First-principles data

DFT (PBEsol) run on Ti4CO3 [Pm-3m] (remark: doubtful: the cell and its end members may not have kept one structure) finished: energy of mixing from TiC and TiO in the Fm-3m structure = -85.97 meV/atom